DFT results

Al2O3 on Si(001), Al atom (bonded to 4 O at 1.80 to 1.89 Å; 5.8 Å into the amorphous Al2O3 from the interface) in a stack; r²SCAN ΔSCF on HSE06 geometries (remark: atoms' shifts narrowly missed their lab check; one small model of the interface; the frozen core made Al's shifts 12% off in test molecules); Al 2p XPS peak shift towards higher binding energy from the average position inside the amorphous Al₂O₃: 0.67 eV
SiH2(NMe2)2 adsorbed on amorphous HfO2 with 6.7 OH per nm², coverage 0.84 per nm², intact; ωB97M-V//r²SCAN+rVV10 (remark: not checked against measurements; one small patch, and a learned potential made the glass); adsorption energy E_ads (negative = exothermic): -1.28 eV